DFT results

the gas-phase reaction SbBr3 + HF → SbFBr2 + HBr | transition-state theory on PBE0-D3(BJ) (remark: not checked against measurements; the barrier from the reactants' complex may be much higher) | log10 of the rate per molecule in s⁻¹ under 100 Pa of the co-reactant (200 °C) -3.2 | log10 of the rate per molecule in s⁻¹ under 100 Pa of the co-reactant (300 °C) -2.1 | log10 of the rate per molecule in s⁻¹ under 100 Pa of the co-reactant (400 °C) -1.3